r2SCAN+rVV10 run on NdPt2In7 [I4/mmm, #139] (remark: 4f moments left out) finished: net spin moment = 0.00 μB/atom
r2SCAN meta-GGA run on CuMnO2 [C2/m] finished: net spin moment = 0.00 μB/atom